Computed values

crystal & symmetry & system & functional & remark & result & experimental value \\
\hline
diantimony triselenide (Sb2Se3) & C2/m, monoclinic & - & PBE+D4 & - & ΔEf -0.21 eV/atom & Sb2Se3 (orthorhombic, Pnma): formation enthalpy -127.6 kJ/mol, or -0.2645 eV/atom (298 K) \\
Cs2Zn3N2Te & P6/mmm & - & HSE06@PBE & - & calculated band-gap energy 1.35 eV & - \\
Al3NPSb & Cm, monoclinic & - & PBEsol+D3 & - & N(E) within ~0.2 eV of EF 0.157 states/eV per atom & - \\
ZrWN2O2 & Cm, monoclinic & - & r2SCAN & - & calculated band-gap energy 1.56 eV & - \\
intermetallic CuPt7 & Fm-3m, cubic & uniaxially strained by +1% along [110] & PBEsol & - & N(E) within ~0.2 eV of EF 1.207 states/eV per atom; strain energy per atom 1.023 meV per atom; longitudinal stress in uniaxial tension (+) or compression (−) 2.212 GPa & - \\
PbSnCSe & R3m, rhombohedral & - & LDA & - & average volume per atom 24.9 A^3/atom & - \\
SnGeSb4Se8 & Cm, monoclinic & uniaxially strained by +1% along [100] & PBE & - & average volume per atom 29.3 A^3/atom & - \\
Pt3Ni4Ge3Si & P3m1 & +0.8% biaxial strain in the (0001) plane & r²SCAN+rVV10 & - & N(E) within ~0.4 eV of EF 0.419 states/eV per atom & - \\
titanium monoaluminide (TiAl) & P-6m2, hexagonal & -1% (0001) biaxial strain & PBE & - & N(E) within ~0.2 eV of EF 1.234 states/eV per atom; Fermi-surface average of vF 2.965 10⁵ m/s; strain energy per atom 2.472 meV per atom; avg. in-plane stress (+ = tension) -2.011 GPa & - \\
intermetallic Ir5CoAl6 & Cmmm, orthorhombic & - & PBE & - & lattice parameter along the a axis 4.241 Å; unit cell dimension b 12.73 Å; cell length c 5.971 Å; theoretical density 12.18 g cm⁻³; average nearest-neighbor distance 2.563 Å & - \\
WMo3S8 & Pmm2 & +0.8% biaxial strain in the (001) plane & GFN1-xTB (tight binding) & doubtful: it relaxed to a cell whose proportions differ from the given one's by over 8% & average electron effective mass 0.82 m_e & - \\
tungsten molybdenum nitride WMo5N6 & C2/m, monoclinic & uniaxially strained by -1% along [010] & PET-OMAD-S (machine-learned potential) & - & strain energy per atom 1.285 meV per atom; longitudinal stress in uniaxial tension (+) or compression (−) -4.191 GPa & - \\
platinum nickel silicide PtNi3Si4 & Pm, monoclinic & +1% (001) biaxial strain & PBEsol & - & longest Ni–neighbour distance in the first coordination sphere 2.749 Å; out-of-plane strain normal to (001) -1.058 % & - \\
ThCr2Si2-type BaPd2As2 & I4/mmm, tetragonal & +1.2% (001) biaxial strain & revPBE & - & N(E) within ~0.2 eV of EF 0.427 states/eV per atom & - \\
Hf2S3Se & - & sheet & PBEsol & - & electron affinity (EA) 5.17 eV & - \\
InGa6P2Sb5 & R3m, rhombohedral & - & PBEsol & - & lattice parameter along the a axis 4.231 Å; cell length c 72.81 Å; theoretical density 5.313 g cm⁻³; average nearest-neighbor distance 2.545 Å & - \\
HfTi2MoN4 & P3m1 & at 4.5 GPa & PBEsol & - & calculated band-gap energy 0.00 eV & - \\
P2OTe2 & P4/nmm, tetragonal & - & PBE+D3(BJ) & - & calculated band-gap energy 0.00 eV & - \\
intermetallic AuAgIn3 & C2, monoclinic & - & PBEsol & - & N(E) within ~0.2 eV of EF 0.399 states/eV per atom & - \\
intermetallic Mn3Pd & Pm-3m, cubic & - & PBEsol & not the ground state & average volume per atom 11.4 A^3/atom & - \\
B11 TiAg & P4/nmm & - & LDA & without LO-TO splitting & ω_max(Γ) 313 cm⁻¹ & - \\
NiTi austenite & - & - & EAM (force field) & - & bulk modulus K 130 GPa & bulk modulus 140 GPa (B2) \\
magnesium zinc oxide MgZn2O3 & Cm, monoclinic & (010) plane strained biaxially by +2%, remaining dimensions unchanged & PBE & - & average electron effective mass 0.21 m_e & - \\
MgCr2O4 & Fd-3m & - & HSE06 & not the ground state & net magnetization 0.86 μB per atom & - \\
Hg5S2Se2Te & Imm2 & Imm2 order with 29% unlike pairs & PET-OMat-S (machine-learned potential) & - & average volume per atom 30.4 A^3/atom & - \\
zinc copper rhodium oxide ZnCuRh4O8 & F-43m, cubic & -1.2% (111) biaxial strain & PET-OMAD-S (machine-learned potential) & - & average volume per atom 10.8 A^3/atom & - \\
Ca2Hg2CTe & P-6, hexagonal & - & PBE & - & ΔEf 0.02 eV/atom & - \\
Hf4Si3Ge & P2/m, monoclinic & - & rev-vdW-DF2 & doubtful & average volume per atom 18.0 A^3/atom & - \\
cesium sodium chloride CsNaCl2 & Cmcm, orthorhombic & - & PET-OMat-S (machine-learned potential) & - & ΔEf -2.01 eV/atom & - \\
potassium scandium bromide KScBr4 & Cmmm, orthorhombic & [001], [100] shear strain component = +4.5% & LDA & - & hole effective mass mh* harmonically averaged over directions 2.035 m_e; strain energy per atom 4.409 meV per atom; shear stress component 0.975 GPa & - \\
Zn4S3Se & Pm, monoclinic & - & Stillinger-Weber (force field) & - & average volume per atom 20.7 A^3/atom & - \\
NbMnSi2 & Pmn21 & - & PBEsol & - & net magnetization 0.29 μB per atom & - \\